{"compound": "Cd5 S3 Se3 Zn1", "space_group": "P3m1, No. 156", "system": "under biaxial strain of -0.75% in the (10-10) plane", "method": "r2SCAN", "calculated minimum direct energy gap [eV]": 1.167}